Compound & Symmetry & Case & Theory & Result \\
\hline
WSSe & R3m & -0.75% biaxial strain in the (0001) plane & GFN1-xTB (tight binding) & strain energy 1.379 meV/atom; half-trace of the in-plane stress tensor (compression negative) -1.718 GPa \\
Sn2Si3Ge5 & R3m & -1.5% uniaxial strain along [0001] & GFN1-xTB (tight binding) & strain energy 1.828 meV/atom; uniaxial stress σ (positive in tension) -1.563 GPa \\
trigonal Te & P3121, trigonal & (0001) plane strained biaxially by -2% & PBE+D3+SOC & strain energy 3.634 meV/atom; half-trace of the in-plane stress tensor (compression negative) -0.885 GPa \\
Al3P2As & P3m1 & +2.25% shear strain between [1-100] and [11-20] & PET-MAD-S 1.6 (machine-learned potential) & strain energy 1.471 meV/atom; shear stress 1.038 GPa \\
TiO2(B) & C2/m & +3% biaxial strain in the (001) plane & GGA-PBEsol & strain energy 21.82 meV/atom; half-trace of the in-plane stress tensor (compression negative) 9.477 GPa \\
Mg2Cd4Se3Te3 & P3m1 & -2.4% uniaxial strain along [11-20], other dimensions held & MACE-MPA-0+D3(BJ) (machine-learned potential) & strain energy 3.382 meV/atom; uniaxial stress σ (positive in tension) -1.467 GPa \\
Co9IrRh2 & P-62m, hexagonal & (0001) plane strained biaxially by +2.25% & MACE-MPA-0 (machine-learned potential) & strain energy 16.58 meV/atom; half-trace of the in-plane stress tensor (compression negative) 9.271 GPa \\
C5Ta3WZr & Cm, monoclinic & (010) plane strained biaxially by -0.75% & MACE-MPA-0 (machine-learned potential) & strain energy 2.747 meV/atom; half-trace of the in-plane stress tensor (compression negative) -5.225 GPa \\
Dion–Jacobson layered perovskite CsLaNb2O7 & - & uniaxial [100] strain of +1% & PET-MAD-S 1.6 (machine-learned potential) & strain energy 0.921 meV/atom; uniaxial stress σ (positive in tension) 1.949 GPa \\
LaPt3Zn2 & Cmmm, orthorhombic & uniaxial [010] strain of -0.8% & PET-OMat-S (machine-learned potential) & strain energy 0.366 meV/atom; uniaxial stress σ (positive in tension) -0.773 GPa \\
Li2NbO6Ta & R-3, rhombohedral & +2.4% strain along [0001], no Poisson relaxation & LDA & strain energy 4.885 meV/atom; uniaxial stress σ (positive in tension) 7.072 GPa \\
As2CCa2Sc2 & P-6m2, hexagonal & +3.6% strain along [0001], no Poisson relaxation & GGA-PBE & strain energy 9.687 meV/atom; uniaxial stress σ (positive in tension) 3.594 GPa \\